Computed values

Calculations on a periodically ordered alloy containing 1 Ga_In per 4 In lattice sites in InP (space group F-43m, #216) (P-43m In3GaP4 cell, zero net charge, [111] tensile loading, transverse and shear stresses relaxed) with r²SCAN yield a true stress at 1% tensile strain of 1.23 GPa, a true stress at 2.5% tensile strain of 3.03 GPa, a true stress at 5% tensile strain of 5.91 GPa, a true stress at 7.5% tensile strain of 8.48 GPa, a true stress at 10% tensile strain of 10.6 GPa and a true stress at 12.5% tensile strain of 12.1 GPa.

Calculations on GaAs (space group F-43m, #216) (stretched along [100] with all other stress components relaxed to a constant 2 GPa hydrostatic tension, stress and strain in excess of their hydrostatic values) with r²SCAN yield a true stress at 30% tensile strain of 18.8 GPa, a true stress at 32.5% tensile strain of 19.0 GPa, a true stress at 35% tensile strain of 18.7 GPa and a true stress at 37.5% tensile strain of 18.2 GPa.

Calculations on CoSi2 (space group Fm-3m, #225) (C1 (fluorite) structure, pulled along [111] with a hydrostatic tensile preload held at 2 GPa, other stresses relaxed, stress and strain net of the preload) with PBEsol (remark: past the first instability in r2SCAN) yield a true stress at 25% tensile strain of 31.3 GPa, a true stress at 27.5% tensile strain of 32.6 GPa, a true stress at 30% tensile strain of 32.9 GPa, a true stress at 32.5% tensile strain of 32.5 GPa and a true stress at 35% tensile strain of 31.3 GPa.

With RPBE, we obtain for Cu (space group Fm-3m, #225) (relaxed [100] tensile loading at a fixed hydrostatic pressure of 4 GPa, with the pressurized crystal as the stress and strain reference) (remark: past the first instability in r2SCAN) a true stress at 10% tensile strain of 9.61 GPa, a true stress at 12.5% tensile strain of 12.1 GPa, a true stress at 15% tensile strain of 14.6 GPa, a true stress at 17.5% tensile strain of 16.9 GPa, a true stress at 20% tensile strain of 19.0 GPa and a true stress at 22.5% tensile strain of 20.8 GPa.

Calculations on TiN (space group Fm-3m, #225) (relaxed [100] tensile loading at a fixed hydrostatic pressure of 4 GPa, with the pressurized crystal as the stress and strain reference) with r²SCAN (remark: past the first instability in r2SCAN) yield a true stress at 10% tensile strain of 34.6 GPa, a true stress at 12.5% tensile strain of 36.8 GPa, a true stress at 15% tensile strain of 37.3 GPa, a true stress at 17.5% tensile strain of 36.7 GPa and a true stress at 20% tensile strain of 35.4 GPa.

With r²SCAN, we obtain for Ir (space group Fm-3m) (in tension along [111], other stresses relaxed) (remark: past the first instability in r2SCAN) a true stress at 10% tensile strain of 44.3 GPa, a true stress at 12.5% tensile strain of 48.3 GPa, a true stress at 15% tensile strain of 49.8 GPa, a true stress at 17.5% tensile strain of 50.3 GPa, a true stress at 20% tensile strain of 49.8 GPa and a true stress at 22.5% tensile strain of 48.3 GPa.

With PBEsol, we obtain for NiSi (space group Pnma, #62) (structure type MnP, lattice parameters b < a < c, [001] tensile test under uniaxial stress conditions) (remark: not well converged with the k-mesh, so an early peak may not be real) a true stress at 1% tensile strain of 1.37 GPa, a true stress at 2.5% tensile strain of 3.22 GPa, a true stress at 3.8% tensile strain of 4.83 GPa, a true stress at 4.4% tensile strain of 5.66 GPa, a true stress at 5% tensile strain of 6.27 GPa and a true stress at 5.6% tensile strain of 6.06 GPa.

Calculations on Si (space group Fd-3m, #227) (uniaxial deformation normal to the (110) planes, Poisson effect suppressed) with PBEsol yield a true stress at 18% tensile strain of 20.1 GPa, a true stress at 21% tensile strain of 21.3 GPa, a true stress at 24% tensile strain of 21.9 GPa, a true stress at 27% tensile strain of 22.0 GPa, a true stress at 30% tensile strain of 21.9 GPa and a true stress at 33% tensile strain of 21.3 GPa.

With RPBE, we obtain for RuSi (space group Pm-3m, #221) (stretched along [111], otherwise unconstrained) (remark: past the first instability in r2SCAN) a true stress at 10% tensile strain of 14.0 GPa, a true stress at 12.5% tensile strain of 15.8 GPa, a true stress at 15% tensile strain of 16.9 GPa, a true stress at 17.5% tensile strain of 17.6 GPa, a true stress at 20% tensile strain of 18.0 GPa and a true stress at 22.5% tensile strain of 18.2 GPa.

Calculations on ScAl3 (space group Pm-3m, #221) (ordered fcc (L1_2), tensile axis ∥ [111], σ_ij = 0 except for the axial component) with PBEsol yield a true stress at 15% tensile strain of 15.3 GPa, a true stress at 17.5% tensile strain of 15.8 GPa, a true stress at 20% tensile strain of 16.0 GPa, a true stress at 22.5% tensile strain of 16.1 GPa, a true stress at 25% tensile strain of 16.1 GPa and a true stress at 27.5% tensile strain of 16.2 GPa.

Calculations on Al3Ru2 (space group I4/mmm, #139) (Os2Al3-type phase, stretched in the [100] direction under uniaxial stress conditions) with r²SCAN yield a true stress at 1% tensile strain of 2.73 GPa, a true stress at 2.5% tensile strain of 6.46 GPa, a true stress at 5% tensile strain of 12.1 GPa, a true stress at 7.5% tensile strain of 17.1 GPa, a true stress at 10% tensile strain of 21.2 GPa and a true stress at 12.5% tensile strain of 24.1 GPa.

Calculations on Mo (space group Im-3m, #229) (stretched along [100], otherwise unconstrained) with PBEsol yield a true stress at 12.5% tensile strain of 30.0 GPa, a true stress at 13.8% tensile strain of 29.4 GPa and a true stress at 15% tensile strain of 28.0 GPa.

Calculations on Ta (space group Im-3m, #229) (stretched along [211], otherwise unconstrained) with r²SCAN yield a true stress at 12.5% tensile strain of 13.9 GPa, a true stress at 15% tensile strain of 15.0 GPa and a true stress at 16.2% tensile strain of 15.1 GPa.

Calculations on InAs (space group F-43m, #216) (stretched along [111], otherwise unconstrained) with PBEsol yield a true stress at 15% tensile strain of 10.1 GPa, a true stress at 17.5% tensile strain of 10.3 GPa, a true stress at 18.8% tensile strain of 10.2 GPa and a true stress at 20% tensile strain of 9.88 GPa.

With RPBE, we obtain for Rh (space group Fm-3m, #225) (relaxed [100] tensile loading at a fixed hydrostatic pressure of 4 GPa, with the pressurized crystal as the stress and strain reference) (remark: past the first instability in r2SCAN) a true stress at 12.5% tensile strain of 28.3 GPa, a true stress at 15% tensile strain of 30.3 GPa, a true stress at 17.5% tensile strain of 31.6 GPa, a true stress at 20% tensile strain of 32.6 GPa, a true stress at 22.5% tensile strain of 33.6 GPa and a true stress at 25% tensile strain of 34.4 GPa.

Calculations on AlRu (space group Pm-3m, #221) (stretched along [110], otherwise unconstrained) with RPBE yield a true stress at 15% tensile strain of 27.7 GPa.

With RPBE, we obtain for a periodically ordered alloy containing 1 Ga_Al per 4 Al lattice sites in AlN (space group P63mc, #186) (wurtzite-type, uncharged Al3GaN4 cell in space group P3m1 with full (0001) monolayers of Ga, [0001] tensile loading with all other stresses relaxed to zero) a true stress at 14.1% tensile strain of 32.7 GPa, a true stress at 14.6% tensile strain of 32.7 GPa, a true stress at 15% tensile strain of 32.5 GPa, a true stress at 15.6% tensile strain of 32.1 GPa, a true stress at 16.2% tensile strain of 31.5 GPa and a true stress at 17.5% tensile strain of 28.5 GPa.

With r²SCAN, we obtain for an ordered alloy with B on 1 of 16 Ge sites in Ge (space group Fd-3m) (neutral Ge15B cell of symmetry F-43m, in tension along [111], other stresses relaxed) a true stress at 14.4% tensile strain of 14.5 GPa, a true stress at 15% tensile strain of 14.6 GPa, a true stress at 15.6% tensile strain of 14.5 GPa, a true stress at 16.2% tensile strain of 14.2 GPa and a true stress at 17.5% tensile strain of 13.9 GPa.

With PBEsol, we obtain for HfO2 (space group P21/c, #14) (baddeleyite, a < b < c, β = 100°, uniaxial tensile stress along [001]) a true stress at 1% tensile strain of 2.03 GPa, a true stress at 2.5% tensile strain of 5.61 GPa, a true stress at 5% tensile strain of 12.2 GPa, a true stress at 6.2% tensile strain of 15.1 GPa, a true stress at 7.5% tensile strain of 17.7 GPa and a true stress at 8.1% tensile strain of 18.6 GPa.

Calculations on La2O3 (space group P-3m1, #164) (A-type structure, in tension along [10-10], other stresses relaxed) with r²SCAN yield a true stress at 15% tensile strain of 8.90 GPa, a true stress at 17.5% tensile strain of 9.98 GPa, a true stress at 20% tensile strain of 11.0 GPa, a true stress at 22.5% tensile strain of 11.8 GPa, a true stress at 24% tensile strain of 11.9 GPa and a true stress at 25% tensile strain of 11.9 GPa.

Calculations on Si3N4 (space group P63/m) (β-Si3N4-type structure, in tension along [2-1-10], other stresses relaxed) with r²SCAN yield a true stress at 15% tensile strain of 48.8 GPa, a true stress at 17.5% tensile strain of 54.5 GPa, a true stress at 20% tensile strain of 58.7 GPa, a true stress at 21.6% tensile strain of 59.9 GPa, a true stress at 22.5% tensile strain of 59.3 GPa and a true stress at 23.1% tensile strain of 23.8 GPa.

With PBEsol, we obtain for AlNi (space group Pm-3m, #221) (relaxed [100] tensile loading at a fixed hydrostatic pressure of 4 GPa, with the pressurized crystal as the stress and strain reference) a true stress at 15% tensile strain of 9.63 GPa, a true stress at 17.5% tensile strain of 11.0 GPa, a true stress at 20% tensile strain of 12.1 GPa, a true stress at 22.5% tensile strain of 13.4 GPa, a true stress at 25% tensile strain of 15.5 GPa and a true stress at 27.5% tensile strain of 17.8 GPa.

With r²SCAN, we obtain for CaF2 (space group Fm-3m, #225) (cubic fluorite phase, [100] tensile loading, zero lateral and shear stresses) (remark: past the first instability in r2SCAN) a true stress at 12.5% tensile strain of 17.0 GPa, a true stress at 15% tensile strain of 20.0 GPa, a true stress at 17.5% tensile strain of 22.8 GPa, a true stress at 20% tensile strain of 25.5 GPa, a true stress at 22.5% tensile strain of 28.1 GPa and a true stress at 25% tensile strain of 30.4 GPa.

With RPBE, we obtain for SiO2 (space group P3121, #152) (α-quartz type, uniaxial deformation normal to (0001), no lateral cell relaxation) a true stress at 30% tensile strain of 44.9 GPa, a true stress at 33% tensile strain of 47.9 GPa and a true stress at 36% tensile strain of 50.2 GPa.

With r²SCAN, we obtain for W (space group Im-3m, #229) (stretched along [100], otherwise unconstrained) a true stress at 15% tensile strain of 32.5 GPa, a true stress at 17.5% tensile strain of 32.2 GPa and a true stress at 20% tensile strain of 29.7 GPa.

With RPBE, we obtain for C (space group Fd-3m, #227) (stretched along [111], otherwise unconstrained) a true stress at 13.8% tensile strain of 78.6 GPa and a true stress at 15% tensile strain of 61.2 GPa.

Calculations on Al (space group Fm-3m, #225) (relaxed [100] tensile loading at a fixed hydrostatic pressure of 4 GPa, with the pressurized crystal as the stress and strain reference) with PBEsol (remark: past the first instability in r2SCAN) yield a true stress at 35% tensile strain of 17.3 GPa, a true stress at 37.5% tensile strain of 17.4 GPa, a true stress at 40% tensile strain of 17.4 GPa, a true stress at 42.5% tensile strain of 17.3 GPa, a true stress at 45% tensile strain of 17.1 GPa and a true stress at 47.5% tensile strain of 16.9 GPa.

With PBEsol, we obtain for TaLiO3 (space group R3c, #161) (LiNbO3-type phase, stretched in the [2-1-13] direction under uniaxial stress conditions) a true stress at 1% tensile strain of 2.24 GPa, a true stress at 2.5% tensile strain of 5.44 GPa, a true stress at 5% tensile strain of 9.99 GPa, a true stress at 7.5% tensile strain of 12.7 GPa, a true stress at 8.8% tensile strain of 13.2 GPa and a true stress at 10% tensile strain of 12.7 GPa.

Calculations on a periodically ordered alloy containing 1 Fe_Ga per 8 Ga lattice sites in GaN (space group P63mc, #186) (B4 parent lattice, cell formula Ga7FeN8, cell symmetry P3m1, total charge 0, tensile axis [0001], uniaxial stress conditions) with RPBE yield a true stress at 1% tensile strain of 2.86 GPa, a true stress at 2.5% tensile strain of 7.13 GPa, a true stress at 5% tensile strain of 13.8 GPa, a true stress at 7.5% tensile strain of 19.6 GPa, a true stress at 10% tensile strain of 23.9 GPa and a true stress at 12.5% tensile strain of 25.9 GPa.

Calculations on Ru (space group P63/mmc, #194) (stretched along [2-1-10], otherwise unconstrained) with RPBE yield a true stress at 1% tensile strain of 4.37 GPa, a true stress at 2.5% tensile strain of 10.2 GPa, a true stress at 5% tensile strain of 18.1 GPa, a true stress at 7.5% tensile strain of 23.6 GPa, a true stress at 10% tensile strain of 26.8 GPa and a true stress at 12.5% tensile strain of 27.5 GPa.

Calculations on WSi2 (space group I4/mmm) (C11b structure, in tension along [101], other stresses relaxed) with r²SCAN yield a true stress at 1% tensile strain of 5.23 GPa, a true stress at 2.5% tensile strain of 12.4 GPa, a true stress at 5% tensile strain of 22.4 GPa, a true stress at 7.5% tensile strain of 29.9 GPa and a true stress at 10% tensile strain of 35.2 GPa.

Calculations on MoSi2 (space group I4/mmm) (C11b structure, in tension along [111], other stresses relaxed) with r²SCAN (remark: past the first instability in r2SCAN) yield a true stress at 18.8% tensile strain of 38.2 GPa and a true stress at 20% tensile strain of 36.3 GPa.